DFT results

We ran r2SCAN+D4 on the orthorhombic Mg2CdS2Se(100) surface (Cmc21, orthorhombic) (6.2 Å thick) and found that its calculated bandgap is 3.23 eV.
We ran EAM (force field) on monoclinic Co2Ni3Cu2 (Cm, monoclinic) and found that its transverse sound velocity vt of the polycrystalline aggregate is 2.866 km/s and its Debye temperature from elastic constants is 425.9 K.
We ran r2SCAN+SOC on a Zn atom occupying a Nb lattice site in cubic Nb3In (Pm-3n, cubic) (site fraction 1/24) and found that its DOS within ~0.4 eV of EF is 1.010 states/eV per atom.
When a neutral Te vacancy (site 1 of 3) in trigonal Mo2V2S5Te3 (P3m1, trigonal) (36-atom supercell, referenced to the pure elements) is calculated with DFT-HSE06 (remark: doubtful: it includes the strain energy of another functional's geometry), the energy of formation is 1.82 eV.
When the orthorhombic ordered Mg1.5Zn1.5Ga(110) surface (Cmcm, orthorhombic) (7.7 Å thick) is calculated with DFT-r2SCAN, the average nearest-neighbour interatomic distance is 2.618 Å, the distance between the top and bottom atomic planes of the slab is 6.071 Å and the shortest nearest-neighbor distance is 2.481 Å.
We ran PBEsol+DMFT on a thin (100)-oriented layer of Sr2IrO3 (≈7-Å-thick layer with the outermost Ir substituted by Rh, indices in the ordered crystal's lattice basis) and found that its maximum dynamically screened moment of a d shell in the paramagnetic state is 0.301 μB, its max. instantaneous d moment is 1.167 μB and its quasiparticle mass renormalization is 1.270.
When monoclinic La2Pd5Pt3Al6 (Pm, monoclinic) is calculated with rSCAN (remark: doubtful: it includes the strain energy of another functional's geometry), the enthalpy of formation is -0.97 eV atom⁻¹.
When Cd substituting for Ga in Ca2Pd3GaGe4 (P-4m2) (1 in 4) is calculated with BEEF-vdW, the DOS within ~0.4 eV of EF is 0.403 states/eV per atom.
We ran SevenNet-0 (machine-learned potential) on monoclinic LiCu2TaSeS3 (Cm, monoclinic) and found that its enthalpy of formation is -0.79 eV atom⁻¹.
We ran PET-OMat-S (machine-learned potential) on a neutral Mg-on-Zn antisite defect (next to 1 S and 3 Te) in trigonal MgZn2S2Te (P3m1, trigonal) (54-atom supercell, referenced to the pure elements) and found that its energy of formation is -0.62 eV.
When a neutral Ir vacancy (next to 7 Hf and 4 Ir) in Hf6Ir5Rh (P-1) (24-atom cell) is calculated with AM05, the DOS within ~0.4 eV of EF is 0.506 states/eV per atom.
We ran DFT (LDA) on an Y atom occupying a Np lattice site in NaCl-type neptunium monotelluride (site fraction 1/16) and found that its DOS within ~0.4 eV of EF is 3.404 states/eV per atom, its spin polarization near the Fermi level is 85.54 %, its net magnetic moment of the simulation cell (spin only) is 66.13 μB and its maximum local spin moment is 3.866 μB.
When Se substituting for C (next to 3 Hf and 3 Ti) in TiHf2C2N (P3m1) (1 in 8) is calculated with PET-OMat-S (machine-learned potential), the substitutional energy is 1.67 eV.
When a neutral Au-on-As antisite (site 1 of 2) in Sr8AuAs5 (I-4) (28-atom cell, from the pure elements) is calculated with DFT-r2SCAN, the energy of formation is 2.28 eV.
We ran r2SCAN+rVV10 on Cd substituting for Zn in AgZn2AlS4 (I-42m) (1 in 8) and found that its substitutional energy is 0.38 eV.
When a Ni atom occupying a Li lattice site (site 2 of 2) in wurtz-kesterite Li2CoSnS4 (site fraction 1/8) is calculated with DFT (LDA), the calculated E_LUMO − E_HOMO is 0.000 eV.
When orthorhombic GeSeTe (I212121, orthorhombic) is calculated with GW (G0W0@r2SCAN), the median photon energy of the optical transitions is 4.543 eV.
When an Y atom occupying a Nb lattice site in 2H-niobium disulfide (P63/mmc, hexagonal) (site fraction 1/8) is calculated with r2SCAN+D3(BJ), the unit cell dimension a is 3.394 Å, the cell parameter along the c axis is 11.98 Å, the mean distance between the dopant and its 6 nearest neighbours is 2.635 Å and the atomic volume change ΔΩ/Ω0 is 4.004 %.
We ran WC on the tetragonal MgZrSb(100) surface (P4/nmm, tetragonal) (10.8 Å thick) and found that its calculated bandgap is 0.00 eV.
We ran DFT (LDA) on a sheet of ZrS2 (R-3m) (3 layers) and found that its hole effective mass (harmonic mean over directions) is 0.242 m0.
We ran sX-LDA on the trigonal Li2BaCaP2(11-20) surface (P-3m1, trigonal) (11.0 Å thick) and found that its ionization potential is 3.72 eV.
We ran DFT-HSE06 on the tetragonal Ag4Sn(110) surface (I4/m, tetragonal) (9.2 Å thick) and found that its calculated bandgap is 0.00 eV.
When the orthorhombic ZrTiAs2Te2(100) surface (Imm2, orthorhombic) (7.2 Å thick) is calculated with DFT (LDA), the DOS within ~0.2 eV of EF is 0.507 states/eV per atom.
We ran DFT-HSE06 on a neutral vanadium-on-Ge antisite defect (site 1 of 2) in orthorhombic V12RuGe3 (Pmmm, orthorhombic) (32-atom supercell, referenced to the pure elements) (remark: doubtful: it includes the strain energy of another functional's geometry) and found that its energy of formation is 1.59 eV.
We ran DFT-HSE06 on the cubic YRhPdIn(110) surface (F-43m, cubic) (9.4 Å thick) and found that its DOS within ~0.2 eV of EF is 0.442 states/eV per atom.
When rhombohedral CaNiO3 (R-3c, rhombohedral) is calculated with PET-OMAD-S (machine-learned potential) (remark: without LO-TO splitting), the highest phonon wavenumber at q = 0 (without LO–TO splitting) is 634 1/cm.
When the α-Zr2N2S(11-20) surface (7.2 Å thick) is calculated with PET-OMat-S (machine-learned potential), the surface energy is 1.46 J/m².
When the tetragonal PdAu4Ag4(001) surface (I4/mmm, tetragonal) (4.0 Å thick) is calculated with DFT-r2SCAN, the E_vac − EF is 4.87 eV.
We ran r2SCAN+rVV10 on the trigonal RbCdIrCl6(11-20) surface (P312, trigonal) (9.8 Å thick) and found that its EA is 5.24 eV.
When HfTiZn2 (Fm-3m) is calculated with vdW-DF-cx, the DOS within ~0.4 eV of EF is 0.628 states/eV per atom.
We ran DFT-r2SCAN on hexagonal Th5Pb3 (P63/mcm, hexagonal) and found that its DOS within ~0.4 eV of EF is 0.782 states/eV per atom.
When the (11-20) surface of Ru2CoAg (P3m1) (5.4 Å film) is calculated with DFT-PBEsol (remark: doubtful), the surface energy is 2.62 J/m².